First-principles data

HSE06 gives the (100) surface plane of CdHg2STe2 (Imm2) (film 6.7 angstroms in thickness) an IP of 5.47 eV.
r2SCAN+SOC gives the (11-20) surface of Ti4AuC2As (P-6m2) (4.6 Å film) a N(E) within ~0.2 eV of EF of 0.590 states/eV per atom.
HSE06 predicts that the (100) surface of RbZnInAs2 (C2/m) (20.2 Å film) has an average nearest-neighbor distance ⟨dNN⟩ of 2.775 Å, a separation of the film's two opposite outermost atomic planes of 18.62 Å and a shortest interatomic contact of 2.557 Å.
PBEsol predicts that BaMn2C2 (I4/mmm) has a formation enthalpy of -0.12 eV atom⁻¹.
PBEsol gives arsenic substituting for silicon (3-fold site) in ZrPtSi2 (Cmcm) (1 in every 36 substituted) a ΔE_sub of 0.88 eV.
PBEsol predicts that Cd2Zn3Se2Te3 (Cm) has a formation enthalpy of -0.47 eV atom⁻¹.
AM05 predicts that Ni5In (Cmmm) has a net magnetization of 0.15 Bohr magnetons per atom.
r²SCAN gives gallium substituting for aluminum (site 2 of 3) in Ru6Al5P (C2/m) (1 in every 10 substituted) a unit-cell edge length a of 7.267 Å, a length of lattice vector b of 12.56 Å, a c-axis lattice parameter of 4.184 Å, an average distance from the impurity site to the 14 nearest atoms of 2.751 Å and a volumetric strain based on volume per atom of 0.144 %.
PBEsol gives the (001) surface plane of LiRuO3 (Pnma) (film 5.0 angstroms in thickness) a N(E) within ~0.2 eV of EF of 0.649 states/eV per atom.
optPBE-vdW predicts that molybdenum substituting for ruthenium in Sc3Ru2Co (C2/m) (1 in every 8 substituted) (remark: doubtful: it includes the strain energy of another functional's geometry) has a ΔE_sub of 2.12 eV.
PBEsol gives neutral scandium on the silver site (next to 5 Ag, 3 Sc and 2 Y) in YScAg4 (Cmmm) (36-atom cell, μi = μi(pure element)) an E_form of 1.22 eV.
optB88-vdW gives a neutral silicon vacancy (site 1 of 2) in TiSi3O8 (C2) (24-atom cell, μi = μi(pure element)) (remark: doubtful: it includes the strain energy of another functional's geometry) an E_form of 15.04 eV.
HSE12s predicts that neutral tungsten on the zirconium site in ZrWN2 (P-6m2) (32-site supercell) has a N(E) within ~0.4 eV of EF of 0.324 states/eV per atom.
r²SCAN predicts that arsenic substituting for phosphorus in ScAgP2O7 (C2) (1 in every 6 substituted) (remark: doubtful) has a ΔE_sub of 3.93 eV.
PBEsol predicts that Y3RuAl3Sn2 (P-62m) has an atomic volume of 21.3 A^3/atom.
r2SCAN+SOC gives neutral rhodium on the niobium site in NbRh5Si (P4/mmm) (28-site supercell) a N(E) within ~0.4 eV of EF of 0.822 states/eV per atom.